Simulation summary

When the model's 19 Pt atoms bonded to nine Pt in the electrode in a stack of amorphous SiO<sub>2</sub> film between (111)-oriented platinum electrodes is calculated with PBEsol on r²SCAN geometries (remark: atoms' shifts narrowly missed their lab check; one small model of the interface; the stack has a lower, rebuilt form), the mean initial-state Pt 4f CLS relative to the average BE in the electrode interior is -0.42 eV, the lowest Pt 4f binding energy shift in the initial-state approximation, relative to the average binding energy in the electrode interior is -0.50 eV and the maximum initial-state Pt 4f binding energy minus the mean value inside the electrode is -0.34 eV.
When the model's 14 Pt atoms bonded to nine Pt and one Zr in the electrode in a stack of amorphous ZrO<sub>2</sub> film between (111)-oriented platinum electrodes is calculated with PBEsol on r²SCAN geometries (remark: atoms' shifts narrowly missed their lab check; one small model of the interface), the mean initial-state Pt 4f CLS relative to the average BE in the electrode interior is -0.40 eV, the lowest Pt 4f binding energy shift in the initial-state approximation, relative to the average binding energy in the electrode interior is -0.47 eV and the maximum initial-state Pt 4f binding energy minus the mean value inside the electrode is -0.24 eV.